compound; space group; system; theory; formation energy per atom [eV/atom]
Hg2Cd2Mg2S4TeSe; Cm; m/n superlattice, m = 1, n = 1; hybrid DFT (HSE06); -0.76